crystal  system  theory  remark  energy of molecular adsorption, with negative values meaning bound [eV]
amorphous SiO2 with 4.1 F per nm²  butanethiol adsorbed, 1.45 nm² cell  r2SCAN+rVV10  not checked against measurements; one patch of a glass that a learned potential made; the slab has a lower form  -0.65